| Formula | System | Functional | Remark | nH(295 K) from the magnitude of the mean Hall coefficient [×10²² cm⁻³] | Hall mobility per nanometre of carrier mean free path (T = 295 K) [cm²/(V s)] |
|---|---|---|---|---|---|
| L12 Ag3In | DFT-r2SCAN optimised crystal structure | LAK + Boltzmann transport with a constant mean free path | the same calculation in r2SCAN missed its lab check | 118 | 0.0578 |